Relaxed structures from a DFT study of interstitial Mn in Al7BN8 (Cm)

They can include metastable forms and reference structures, such as a clean host or a free molecule. Learned potentials proposed many of the starting structures, and made any amorphous part.

A periodic cell (Al105B15MnN120, charge -1, atomic moments summing to 2.2 μB), relaxed in r2SCAN with forces of up to 0.10 eV/Å left:
241
Lattice="9.7746 -9.1373 5.2844 -9.7746 -9.1373 -5.2844 4.8652 -9.1373 -10.5552" pbc="T T T"
Al 0.048 -22.847 -13.128
Al 0.055 -19.788 -13.142
N -1.86 -19.684 -13.097
N -1.859 -16.87 -13.088
Al 0.059 -16.76 -13.139
Al -4.822 -16.735 -13.135
Al 0.059 -13.696 -13.139
N 0.797 -21.317 -12.286
B -2.434 -18.284 -12.28
N 0.645 -18.278 -12.285
N -4.234 -15.228 -12.259
N 0.819 -15.228 -12.308
Al -2.386 -15.228 -12.25
N 2.959 -21.311 -10.652
N -1.922 -18.288 -10.744
N 3.025 -15.228 -10.712
N -1.922 -12.168 -10.745
Al -0.018 -18.257 -10.565
Al -0.018 -12.198 -10.565
N 3.117 -24.365 -10.531
Al 0.112 -21.314 -10.53
Al 4.859 -21.32 -10.544
N 3.131 -18.294 -10.545
Al -4.902 -15.228 -10.542
N -1.746 -15.228 -10.52
Al 0.144 -15.228 -10.543
N 3.13 -12.162 -10.545
Al 4.859 -9.135 -10.544
Al -2.39 -16.754 -9.653
N 0.705 -16.771 -9.704
Al 2.554 -16.772 -9.683
Al -2.39 -13.703 -9.653
N 0.705 -13.684 -9.705
Al 2.554 -13.684 -9.682
N 5.482 -25.909 -9.63
Al 2.482 -22.874 -9.64
N 5.482 -22.822 -9.631
N 0.584 -19.76 -9.628
Al 2.472 -19.757 -9.635
N 5.492 -19.829 -9.631
N -4.294 -16.742 -9.637
N 5.446 -16.743 -9.622
N -4.294 -13.713 -9.638
N 5.446 -13.713 -9.622
N 0.584 -10.696 -9.628
Al 2.472 -10.698 -9.635
N 5.491 -10.627 -9.631
N -1.58 -17.09 -8.045
N -1.58 -13.367 -8.045
Al 4.953 -22.859 -7.85
Al 4.958 -19.787 -7.859
Al 9.829 -19.806 -7.858
Al 0.223 -16.854 -7.929
Al -4.989 -13.563 -7.929
Al 0.223 -13.601 -7.929
Al 4.958 -10.669 -7.859
Al -4.822 -10.645 -7.86
N 3.032 -22.972 -7.794
N 7.916 -22.724 -7.803
N 7.914 -19.909 -7.812
Al 0.045 -19.813 -7.848
N 3.049 -19.679 -7.799
N 3.018 -16.866 -7.798
Al 4.93 -16.76 -7.842
Al 9.822 -16.747 -7.843
N 7.907 -16.629 -7.781
N 7.907 -13.827 -7.781
Al 4.931 -13.695 -7.842
N 3.018 -13.589 -7.798
N -6.744 -10.762 -7.812
N 3.049 -10.776 -7.8
Al 0.045 -10.642 -7.848
N -1.871 -10.447 -7.776
N 3.032 -7.484 -7.795
N -4.878 -15.227 -7.057
B -3.483 -15.228 -7.132
Mn -1.774 -15.229 -7.089
N 0.652 -21.327 -6.996
Al 2.492 -21.319 -6.989
N 5.697 -21.318 -7.022
B 7.34 -21.31 -6.996
N 10.42 -21.316 -7.001
N 0.887 -18.327 -6.986
B 2.47 -18.316 -6.972
N 5.539 -18.273 -6.992
Al 7.379 -18.278 -6.973
N 10.571 -18.277 -7.001
N 0.568 -15.227 -7
Al 2.462 -15.227 -6.982
N 5.696 -15.228 -7.01
B 7.327 -15.228 -6.987
N 10.416 -15.228 -6.993
B -7.372 -12.168 -7.035
N -4.244 -12.174 -7.005
N 5.539 -12.183 -6.992
Al 7.38 -12.178 -6.973
Al -2.383 -12.123 -6.997
N 0.888 -12.128 -6.986
B 2.47 -12.138 -6.972
N -4.076 -9.122 -7.016
B -2.431 -9.127 -7.013
N 0.652 -9.129 -6.996
Al 2.492 -9.137 -6.989
N 5.697 -9.138 -7.021
N 3.016 -18.289 -5.393
N 12.733 -18.282 -5.367
N 7.859 -15.228 -5.395
N -6.808 -12.186 -5.404
N 3.016 -12.166 -5.393
N -1.917 -9.131 -5.394
N 2.966 -6.09 -5.387
N 3.127 -21.315 -5.265
Al 5.008 -21.31 -5.272
Al 0.127 -18.272 -5.255
Al 4.9 -18.28 -5.271
N 3.123 -15.227 -5.26
Al 5.005 -15.227 -5.258
Al 9.759 -15.228 -5.273
Al -4.905 -12.186 -5.284
N -1.756 -12.183 -5.255
Al 0.127 -12.183 -5.255
Al 4.9 -12.175 -5.271
N -6.635 -9.133 -5.26
Al -4.758 -9.134 -5.259
Al -0.025 -9.141 -5.283
N 3.127 -9.14 -5.265
Al 5.008 -9.145 -5.271
Al 0.101 -6.09 -5.267
N 8.01 -18.272 -5.245
Al 9.887 -18.279 -5.245
Al 0.097 -15.228 -5.155
N 8.01 -12.184 -5.245
N -1.705 -15.228 -4.957
N 0.608 -19.827 -4.358
Al 2.489 -19.826 -4.367
N 5.506 -19.777 -4.351
Al 7.39 -19.775 -4.355
N 5.494 -16.771 -4.352
Al 7.378 -16.779 -4.357
Al 2.538 -16.739 -4.355
N 10.374 -16.725 -4.353
Al 12.256 -16.719 -4.355
N -4.294 -13.688 -4.362
Al 2.539 -13.715 -4.356
N 5.494 -13.684 -4.352
Al 7.377 -13.677 -4.357
N 10.374 -13.73 -4.353
N -4.277 -10.69 -4.368
Al -2.395 -10.692 -4.367
N 5.505 -10.678 -4.351
Al 7.39 -10.681 -4.355
Al -7.271 -10.628 -4.377
N 0.608 -10.628 -4.357
Al 2.489 -10.629 -4.367
Al 2.442 -7.66 -4.396
Al -7.274 -7.644 -4.368
N -4.273 -7.587 -4.361
Al -2.392 -7.582 -4.364
N 0.578 -7.638 -4.376
N 0.577 -4.542 -4.376
Al 2.441 -4.521 -4.397
Al -2.391 -16.787 -4.322
N 0.685 -16.773 -4.329
Al -2.392 -13.669 -4.322
N 0.685 -13.682 -4.33
Al 0.067 -16.773 -2.575
Al 9.836 -16.757 -2.575
Al 4.96 -16.733 -2.569
Al 0.067 -13.683 -2.575
Al 4.96 -13.722 -2.569
Al 9.836 -13.698 -2.575
Al 0.058 -10.681 -2.582
Al 4.953 -10.672 -2.575
N 2.919 -7.826 -2.553
Al 4.786 -7.753 -2.644
Al 0.086 -7.6 -2.582
Al 0.086 -4.581 -2.581
N 2.918 -4.355 -2.553
N -1.857 -16.924 -2.471
N 7.923 -16.853 -2.519
N 3.051 -16.62 -2.509
N 3.051 -13.835 -2.509
N 7.923 -13.602 -2.519
N -1.857 -13.532 -2.471
N 7.904 -10.871 -2.492
N -1.851 -10.782 -2.523
N 3.031 -10.555 -2.527
N -1.835 -7.486 -2.527
N -1.835 -4.695 -2.528
N 0.658 -18.275 -1.702
Al 2.498 -18.264 -1.699
Al -2.379 -15.228 -1.71
N 0.816 -15.228 -1.74
B 2.459 -15.228 -1.718
N 5.545 -15.227 -1.707
Al 7.381 -15.228 -1.697
N 10.59 -15.228 -1.732
B 12.219 -15.228 -1.714
B -2.424 -12.19 -1.708
N 0.658 -12.18 -1.702
Al 2.498 -12.191 -1.699
N 5.699 -12.196 -1.731
B 7.343 -12.191 -1.728
N 0.791 -9.156 -1.736
Al 7.391 -9.195 -1.712
Al -2.38 -9.135 -1.712
B 2.403 -9.15 -1.75
N 5.531 -9.144 -1.72
B -2.408 -6.091 -1.732
N 0.702 -6.09 -1.733
Al 2.575 -6.09 -1.702
Al -2.38 -3.046 -1.713
N 0.79 -3.024 -1.736
N 2.98 -15.228 -0.119
N 7.858 -12.187 -0.109
N 2.967 -9.133 -0.119
Al 0.13 -15.228 0.02
Al 4.882 -15.228 0.007
N 8.008 -15.228 0.027
N 3.139 -12.185 0.025
Al 5.017 -12.185 0.026
Al 9.75 -12.177 0.001
Al 0.13 -9.156 0.021
Al 4.869 -9.133 0
N 8.019 -9.135 0.03
Al 0.047 -6.09 -0.017
Al 0.129 -3.025 0.021
N 3.006 -6.091 0.104
Al 4.857 -6.091 0.119
Al 2.5 -13.675 0.916
N 5.502 -13.731 0.923
Al 7.383 -13.736 0.92
Al 2.504 -10.691 0.907
N 5.498 -10.629 0.917
Al 7.38 -10.626 0.918
Al 2.45 -7.608 0.946
N 5.481 -7.631 0.922
Al 2.45 -4.574 0.945
Al 9.832 -10.637 2.703
N 7.923 -10.536 2.761
B 7.35 -9.129 3.577

A periodic cell (Al105B15MnN120, charge -3, atomic moments summing to 2.2 μB), relaxed in r2SCAN with forces of up to 0.10 eV/Å left:
241
Lattice="9.7746 -9.1373 5.2844 -9.7746 -9.1373 -5.2844 4.8652 -9.1373 -10.5552" pbc="T T T"
Al 0.014 -19.818 -13.154
Al 0.004 -22.817 -13.144
N -1.855 -16.839 -13.08
Al 0.058 -16.767 -13.143
Al -4.825 -16.732 -13.131
Al 0.059 -13.699 -13.146
N -1.89 -19.558 -13.033
N 0.825 -21.318 -12.278
B -2.428 -18.264 -12.266
N 0.645 -18.292 -12.297
N -4.235 -15.219 -12.26
Al -2.386 -15.216 -12.254
N 0.819 -15.23 -12.311
N -1.916 -12.17 -10.75
N 2.98 -21.312 -10.652
N -1.916 -18.261 -10.72
N 3.032 -15.228 -10.722
Al -0.015 -18.257 -10.574
Al -0.012 -12.2 -10.571
N 3.138 -12.164 -10.557
N 3.117 -24.37 -10.536
Al 0.112 -21.313 -10.54
N 3.131 -18.29 -10.546
Al -4.904 -15.226 -10.543
N -1.745 -15.221 -10.52
Al 0.145 -15.229 -10.546
Al 4.873 -9.148 -10.539
Al 2.489 -22.873 -9.651
N 0.71 -16.77 -9.705
Al 2.559 -16.767 -9.685
Al -2.389 -13.699 -9.654
N 0.711 -13.686 -9.712
Al 2.564 -13.687 -9.693
N 5.479 -25.917 -9.625
N 5.49 -22.825 -9.64
N 0.594 -19.76 -9.634
Al 2.48 -19.76 -9.644
N 5.499 -19.827 -9.641
N -4.296 -16.731 -9.629
Al -2.39 -16.746 -9.641
N 5.441 -16.738 -9.615
N -4.292 -13.712 -9.637
N 5.46 -13.704 -9.619
N 0.589 -10.696 -9.637
Al 2.481 -10.697 -9.648
N 5.506 -10.636 -9.629
N -1.579 -17.079 -8.032
N -1.579 -13.362 -8.049
Al 4.956 -22.856 -7.862
Al 0.047 -19.812 -7.858
Al 4.962 -19.792 -7.87
Al 9.829 -19.805 -7.865
Al 0.224 -16.848 -7.93
Al -4.989 -13.564 -7.924
Al 0.225 -13.601 -7.936
Al 4.975 -10.668 -7.854
Al -4.823 -10.649 -7.857
Al 0.049 -10.644 -7.854
N 3.036 -22.972 -7.806
N 7.916 -22.713 -7.81
N 7.914 -19.923 -7.821
N 3.054 -19.681 -7.808
N 3.013 -16.867 -7.796
Al 4.927 -16.766 -7.836
N 7.909 -16.664 -7.775
Al 9.822 -16.741 -7.849
Al 4.948 -13.695 -7.837
N 3.025 -13.603 -7.826
N -6.742 -10.759 -7.843
N 3.058 -10.763 -7.83
N -1.868 -10.45 -7.776
N 3.029 -7.483 -7.795
N 7.877 -13.958 -7.709
N -4.862 -15.226 -7.05
B -3.47 -15.222 -7.117
Mn -1.762 -15.221 -7.079
B -7.363 -12.169 -7.055
Al 7.414 -12.181 -7.057
N 0.657 -21.326 -7.004
Al 2.497 -21.32 -7.001
N 5.698 -21.32 -7.027
B 7.348 -21.311 -7.008
N 10.423 -21.317 -7.009
N 0.891 -18.325 -6.993
B 2.473 -18.309 -6.976
N 5.539 -18.285 -6.993
Al 7.381 -18.294 -6.977
N 10.573 -18.277 -7.007
N 5.678 -15.251 -6.998
B 7.33 -15.252 -6.97
N 0.575 -15.224 -7.001
Al 2.472 -15.216 -6.972
N 10.414 -15.215 -7.006
N -4.245 -12.175 -6.993
N 5.554 -12.182 -6.986
Al -2.385 -12.125 -6.99
N 0.886 -12.128 -7.008
B 2.48 -12.134 -7
N -4.07 -9.123 -7.014
B -2.426 -9.13 -7.009
N 0.658 -9.13 -7.001
Al 2.501 -9.148 -6.982
N 5.683 -9.117 -7.011
N -6.829 -12.184 -5.534
N 3.013 -12.163 -5.507
N 3.019 -18.285 -5.405
N 12.741 -18.283 -5.378
N 7.864 -15.254 -5.365
N -1.902 -9.134 -5.395
N 2.964 -6.094 -5.401
N 3.128 -21.316 -5.277
Al 5.01 -21.312 -5.275
Al 0.127 -18.268 -5.264
Al 4.901 -18.286 -5.271
Al 9.887 -18.281 -5.252
Al 5 -15.234 -5.251
Al 9.76 -15.229 -5.283
Al -4.937 -12.187 -5.257
N -1.74 -12.186 -5.255
Al 0.15 -12.183 -5.261
Al 4.888 -12.173 -5.253
N 8.015 -12.182 -5.279
Al -4.762 -9.139 -5.258
Al -0.007 -9.15 -5.281
Al 5.004 -9.137 -5.267
Al 0.096 -6.093 -5.277
N 8.008 -18.283 -5.245
N 3.117 -15.21 -5.242
N -6.638 -9.165 -5.243
N 3.123 -9.152 -5.25
Al 0.123 -15.219 -5.149
N -1.681 -15.225 -4.952
N 0.609 -19.824 -4.369
Al 2.491 -19.82 -4.381
N 5.509 -19.784 -4.352
Al 7.392 -19.783 -4.353
N 10.379 -16.73 -4.358
Al 12.261 -16.726 -4.36
N -4.278 -13.7 -4.372
N 5.504 -13.698 -4.363
Al 7.379 -13.676 -4.378
N 10.383 -13.729 -4.36
N -4.263 -10.682 -4.373
Al -2.386 -10.695 -4.365
N 5.516 -10.661 -4.361
Al 7.39 -10.681 -4.378
N 0.631 -10.633 -4.359
Al -7.273 -7.666 -4.353
Al 2.44 -7.663 -4.388
N -4.269 -7.589 -4.368
Al -2.39 -7.585 -4.374
N 0.574 -7.634 -4.377
N 0.576 -4.545 -4.388
Al 2.441 -4.528 -4.409
Al -2.389 -16.78 -4.333
N 0.69 -16.777 -4.331
N 5.489 -16.784 -4.347
Al 7.374 -16.789 -4.349
Al 2.544 -16.735 -4.345
Al -2.382 -13.67 -4.319
N 0.711 -13.676 -4.33
Al 2.584 -13.651 -4.315
Al -7.239 -10.695 -4.336
Al 2.532 -10.684 -4.334
Al 0.067 -16.782 -2.576
Al 9.837 -16.761 -2.58
Al 4.954 -16.733 -2.564
Al 0.092 -13.687 -2.577
Al 4.91 -13.684 -2.591
Al 9.837 -13.697 -2.586
Al 0.084 -10.678 -2.582
Al 4.901 -10.71 -2.599
Al 4.773 -7.753 -2.638
Al 0.082 -7.589 -2.579
Al 0.082 -4.577 -2.591
N 2.921 -4.365 -2.585
N -1.857 -16.927 -2.481
N 7.924 -16.858 -2.514
N 3.052 -16.666 -2.501
N 7.93 -13.598 -2.53
N -1.837 -13.533 -2.471
N 7.913 -10.871 -2.504
N -1.831 -10.783 -2.527
N 2.991 -10.421 -2.463
N 2.908 -7.776 -2.547
N -1.84 -7.485 -2.533
N -1.839 -4.694 -2.538
N 3.017 -13.966 -2.445
Al 2.548 -12.191 -1.79
N 0.775 -3.024 -1.759
N 0.656 -18.286 -1.703
Al 2.5 -18.291 -1.689
N 0.802 -15.252 -1.734
B 2.461 -15.257 -1.71
Al -2.38 -15.223 -1.719
N 5.534 -15.21 -1.722
Al 7.368 -15.218 -1.713
N 10.589 -15.228 -1.74
B 12.22 -15.237 -1.719
B -2.411 -12.194 -1.712
N 0.687 -12.181 -1.714
N 5.728 -12.194 -1.722
B 7.344 -12.188 -1.739
N 5.521 -9.16 -1.735
Al 7.38 -9.202 -1.725
Al -2.379 -9.145 -1.718
N 0.774 -9.133 -1.73
B 2.399 -9.115 -1.744
B -2.406 -6.095 -1.741
N 0.695 -6.078 -1.73
Al 2.569 -6.064 -1.695
Al -2.375 -3.045 -1.719
N 2.978 -15.257 -0.093
N 7.866 -12.184 -0.105
N 2.961 -9.103 -0.096
Al 0.132 -15.239 0.02
Al 4.877 -15.231 -0.003
N 8.004 -15.227 0.014
Al 0.017 -12.184 -0.006
N 3.144 -12.186 -0.011
Al 5.018 -12.183 0.014
Al 9.753 -12.176 -0.006
Al 0.13 -9.148 0.02
Al 4.862 -9.13 -0.011
N 8.018 -9.133 0.02
Al 0.061 -6.077 -0.009
Al 0.145 -3.025 0.015
N 2.999 -6.059 0.117
Al 4.848 -6.088 0.121
Al 2.509 -13.678 0.894
N 5.499 -13.73 0.918
Al 7.381 -13.737 0.91
Al 2.512 -10.69 0.883
N 5.497 -10.626 0.911
Al 7.379 -10.621 0.907
N 5.485 -7.632 0.914
Al 2.45 -7.584 0.96
Al 2.487 -4.507 0.988
Al 9.83 -10.639 2.693
N 7.92 -10.533 2.751
B 7.356 -9.13 3.564

A periodic cell (Al105B15MnN120, charge -2, atomic moments summing to 2.6 μB), relaxed in r2SCAN:
241
Lattice="9.7746 -9.1373 5.2844 -9.7746 -9.1373 -5.2844 4.8652 -9.1373 -10.5552" pbc="T T T"
Al 0.007 -19.822 -13.151
Al -0.004 -22.821 -13.141
N -1.86 -16.835 -13.082
Al 0.052 -16.769 -13.135
Al -4.825 -16.732 -13.13
Al 0.061 -13.704 -13.134
N -1.896 -19.557 -13.035
N 0.819 -21.322 -12.274
B -2.433 -18.267 -12.268
N 0.637 -18.297 -12.293
N -4.238 -15.224 -12.252
N 0.822 -15.235 -12.303
Al -2.389 -15.218 -12.244
N -1.925 -18.265 -10.717
N 3.034 -15.233 -10.71
N -1.916 -12.175 -10.74
N 2.968 -21.318 -10.642
Al -0.021 -18.261 -10.571
Al -0.011 -12.207 -10.56
N 3.117 -24.369 -10.534
Al 0.109 -21.319 -10.536
Al 4.863 -21.327 -10.542
N 3.13 -18.301 -10.546
Al -4.907 -15.229 -10.536
N -1.745 -15.224 -10.512
Al 0.146 -15.232 -10.537
N 3.139 -12.166 -10.543
Al 4.871 -9.146 -10.538
N 0.709 -16.777 -9.702
Al 2.558 -16.777 -9.685
N 0.716 -13.691 -9.698
Al 2.568 -13.688 -9.678
N 5.481 -25.912 -9.627
Al 2.478 -22.88 -9.642
N 5.485 -22.828 -9.628
N 0.583 -19.764 -9.629
Al 2.47 -19.764 -9.637
N 5.494 -19.834 -9.63
N 5.443 -16.752 -9.619
N -4.297 -16.738 -9.626
Al -2.39 -16.748 -9.637
N -4.293 -13.717 -9.629
Al -2.39 -13.703 -9.644
N 5.457 -13.714 -9.62
N 0.591 -10.703 -9.623
Al 2.483 -10.704 -9.631
N 5.502 -10.634 -9.629
N -1.583 -17.078 -8.026
N -1.577 -13.363 -8.037
Al 0.042 -19.817 -7.853
Al 4.956 -19.798 -7.859
Al 9.832 -19.81 -7.853
Al 0.222 -16.854 -7.927
Al -4.998 -13.564 -7.92
Al 0.227 -13.606 -7.925
Al -4.828 -10.654 -7.852
Al 4.978 -10.668 -7.856
N 3.029 -22.978 -7.798
Al 4.95 -22.861 -7.849
N 7.918 -22.719 -7.799
N 7.916 -19.926 -7.808
N 3.047 -19.685 -7.803
N 3.013 -16.875 -7.798
Al 4.928 -16.777 -7.838
N 7.904 -16.675 -7.776
Al 9.815 -16.747 -7.841
Al 4.953 -13.705 -7.839
N 3.027 -13.596 -7.792
N -6.747 -10.752 -7.838
N 3.059 -10.782 -7.795
Al 0.048 -10.651 -7.843
N -1.869 -10.456 -7.766
N 3.028 -7.485 -7.796
N 7.87 -13.969 -7.71
N -4.882 -15.23 -7.05
B -3.487 -15.22 -7.115
Mn -1.777 -15.222 -7.076
Al 7.422 -12.186 -7.065
N 0.648 -21.331 -7
Al 2.489 -21.325 -6.994
N 5.696 -21.324 -7.018
B 7.347 -21.316 -6.994
N 10.425 -21.322 -6.998
N 0.886 -18.331 -6.988
B 2.468 -18.32 -6.975
N 5.535 -18.291 -6.986
Al 7.377 -18.3 -6.967
N 10.572 -18.28 -6.998
N 5.675 -15.258 -6.997
B 7.323 -15.259 -6.974
N 0.573 -15.231 -6.995
Al 2.468 -15.233 -6.978
N 10.405 -15.219 -7.001
B -7.374 -12.174 -7.048
N -4.253 -12.179 -6.986
N 5.56 -12.187 -7
Al -2.395 -12.13 -6.984
N 0.896 -12.136 -6.981
B 2.481 -12.144 -6.97
N -4.076 -9.13 -7.009
B -2.43 -9.137 -7.004
N 0.657 -9.136 -6.993
Al 2.5 -9.143 -6.987
N 5.68 -9.121 -7.009
N -6.836 -12.187 -5.52
N 3.015 -18.292 -5.401
N 12.74 -18.288 -5.365
N 7.853 -15.259 -5.363
N 3.03 -12.172 -5.393
N -1.911 -9.139 -5.389
N 2.96 -6.097 -5.392
N 3.124 -21.32 -5.271
Al 5.007 -21.318 -5.267
Al 0.125 -18.275 -5.257
Al 4.899 -18.293 -5.265
N 3.12 -15.236 -5.252
Al 9.751 -15.234 -5.279
Al -4.945 -12.191 -5.252
Al 0.13 -12.19 -5.251
Al 4.92 -12.178 -5.283
N 8.009 -12.188 -5.282
Al -4.765 -9.141 -5.252
Al -0.021 -9.148 -5.28
N 3.125 -9.141 -5.257
Al 5.008 -9.141 -5.265
Al 0.095 -6.098 -5.269
N 8.008 -18.289 -5.236
Al 9.886 -18.287 -5.242
Al 5.005 -15.241 -5.249
N -1.752 -12.19 -5.247
N -6.641 -9.156 -5.247
Al 0.104 -15.232 -5.15
N -1.696 -15.233 -4.948
N 0.604 -19.831 -4.364
Al 2.486 -19.826 -4.376
N 10.376 -16.733 -4.354
Al 12.257 -16.725 -4.358
N -4.289 -13.704 -4.368
Al 2.547 -13.719 -4.354
N 5.493 -13.689 -4.353
Al 7.38 -13.68 -4.379
N 10.371 -13.736 -4.354
N -4.273 -10.686 -4.368
Al -2.4 -10.699 -4.36
N 5.507 -10.679 -4.352
Al 7.393 -10.686 -4.378
N 0.616 -10.636 -4.355
Al 2.497 -10.637 -4.367
Al -7.274 -7.658 -4.359
Al 2.439 -7.662 -4.389
N -4.274 -7.591 -4.359
Al -2.394 -7.591 -4.363
N 0.575 -7.642 -4.372
N 0.57 -4.549 -4.383
Al 2.435 -4.528 -4.404
N 5.508 -19.789 -4.344
Al 7.39 -19.789 -4.344
Al -2.395 -16.789 -4.32
N 0.687 -16.78 -4.327
Al 2.54 -16.75 -4.348
N 5.486 -16.788 -4.341
Al 7.373 -16.796 -4.343
Al -2.398 -13.676 -4.316
N 0.695 -13.687 -4.327
Al -7.243 -10.687 -4.34
Al 0.066 -16.777 -2.572
Al 9.837 -16.766 -2.576
Al 4.957 -16.743 -2.559
Al 0.069 -13.688 -2.574
Al 4.964 -13.726 -2.571
Al 9.83 -13.703 -2.579
Al 0.059 -10.687 -2.58
Al 4.955 -10.676 -2.578
Al 4.781 -7.753 -2.636
Al 0.083 -7.605 -2.576
Al 0.084 -4.586 -2.584
N 2.913 -4.369 -2.578
N -1.859 -16.927 -2.469
N 7.924 -16.866 -2.508
N 3.05 -16.626 -2.501
N 3.056 -13.839 -2.507
N 7.918 -13.604 -2.526
N -1.849 -13.537 -2.469
N 7.9 -10.875 -2.499
N -1.843 -10.789 -2.522
N 3.034 -10.563 -2.527
N 2.916 -7.828 -2.545
N -1.838 -7.495 -2.524
N -1.838 -4.701 -2.529
N 0.775 -3.028 -1.753
N 0.655 -18.28 -1.702
Al 2.497 -18.279 -1.689
Al -2.392 -15.225 -1.712
N 0.819 -15.232 -1.739
B 2.462 -15.233 -1.717
N 5.543 -15.232 -1.705
Al 7.38 -15.233 -1.701
N 10.585 -15.233 -1.733
B 12.217 -15.236 -1.716
B -2.426 -12.199 -1.706
N 0.663 -12.186 -1.7
Al 2.502 -12.196 -1.698
N 5.698 -12.199 -1.732
B 7.343 -12.194 -1.737
N 0.791 -9.163 -1.733
Al 7.39 -9.199 -1.714
Al -2.39 -9.149 -1.714
B 2.401 -9.148 -1.745
N 5.53 -9.147 -1.718
B -2.405 -6.098 -1.73
N 0.701 -6.095 -1.733
Al 2.575 -6.081 -1.692
Al -2.372 -3.049 -1.708
N 2.98 -15.236 -0.118
N 7.854 -12.19 -0.111
N 2.963 -9.134 -0.118
Al 0.131 -15.234 0.021
Al 4.881 -15.234 0.011
N 8.003 -15.235 0.026
N 3.14 -12.19 0.027
Al 5.017 -12.189 0.026
Al 9.746 -12.182 -0.002
Al 0.128 -9.161 0.022
Al 4.864 -9.137 0.002
N 8.017 -9.137 0.03
Al 0.063 -6.089 -0.011
Al 0.146 -3.03 0.019
N 2.996 -6.074 0.12
Al 4.845 -6.095 0.126
Al 2.502 -13.683 0.92
N 5.501 -13.734 0.926
Al 7.383 -13.742 0.919
Al 2.505 -10.694 0.911
N 5.496 -10.633 0.919
Al 7.379 -10.629 0.918
N 5.479 -7.638 0.922
Al 2.449 -7.6 0.956
Al 2.483 -4.521 0.988
Al 9.829 -10.64 2.7
N 7.921 -10.538 2.759
B 7.351 -9.128 3.578
